Calculated properties

CeCmO4 (space group R-3m) was studied in HSE06, where its theoretical least direct gap equals 0.53 eV.

Au2Hg2Ra5Th (space group P4/mmm) was studied in GGA-PBEsol, where its logarithmic mean energy of the phonons that couple equals 4.6 meV, its London penetration depth without defects equals 78 nm, its coherence length without defects equals 309 nm, its spread of the superconducting gap over the Fermi surface equals 67 % and its product of λ and the phonons' mean square energy equals 21 meV².